Simulation summary

1. Sn2S3Te [#6]: r2SCAN (remark: doubtful: it includes the strain energy of another functional's geometry) energy of formation -0.36 eV/atom
2. TiNbAl4 [#38], (0 1 0) face, film thickness 7.8 Å: PBEsol (remark: doubtful: it includes the strain energy of another functional's geometry) surface energy 2.11 J/m2
3. In4PAs2Sb [#25]: PBE (remark: doubtful: it includes the strain energy of another functional's geometry) energy of formation -0.18 eV/atom
4. TiTaC [#156], (11-20) face, film thickness 9.2 Å: r2SCAN density of states within about 0.2 eV of the Fermi level 0.693 states/eV per atom
5. 2H-tantalum(IV) sulfide, 2D sheet, 4-layer-thick film: WC density of states within about 0.2 eV of the Fermi level 0.726 states/eV per atom
6. PdZnAl4 [#97], (1 0 0) face, film thickness 6.2 Å: PBE mean distance to the nearest neighbour 2.554 Å, distance between the film's outermost nuclei 4.781 Å, shortest distance between two atoms 2.546 Å
7. Nb3Ni8 [#12]: PBE density 8.943 g/cm³, mean distance to the nearest neighbour 2.570 Å, lattice constant a 8.360 Å, lattice constant b 3.605 Å, lattice constant c 9.492 Å, β of the conventional cell 103.8 °
8. TiSi2O6 [#5], O-site F (site 3 of 3), 1 of 24 replaced: r2SCAN net spin moment of the cell 1 μB, largest spin moment on one atom 0.560 μB
9. YRh3C [#221], neutral vacant C site, pure-element reservoirs, 40-atom supercell: PBEsol defect formation energy -0.30 eV
10. CdNiO2 [P3m1], (11-20) surface, 4.9 Å film: LDA mean distance to the nearest neighbour 1.887 Å, distance between the film's outermost nuclei 3.454 Å, shortest distance between two atoms 1.786 Å
11. Hf2ReS3Se3, 2D sheet: LDA (remark: doubtful: the cell and its end members may not have kept one structure) energy of mixing from HfSSe and ReSSe as such sheets -40.61 meV/atom
12. PtNiO4 [#12], 2D sheet, 2-layer-thick film: vdW-DF-C09 ionization energy 7.43 eV